First-principles data

The (100) surface of Sr8Pd23HfO32 [I-4m2] was studied in r²SCAN, where its vacuum work function equals 3.5 eV.
The (10-14) surface of PrMg2Ni8Pd [R-3m] was studied in r²SCAN, where its E_surf equals 1.8 J m-2.
Ta₃Pd₇Au₂(116) [I4/mmm] was studied in r²SCAN, where its E_surf equals 1.9 J m-2.
Bi₇Al₈Mo(BO₃)₁₆ [C2] was studied in r²SCAN, where its V/N equals 13 Å3/atom.